{"formula": "As2AlB3N6", "sg": "No. 156", "xc": "r²SCAN+rVV10", "mean density of states in a window of roughly ±0.4 eV centred on EF [states/eV per atom]": 0.172}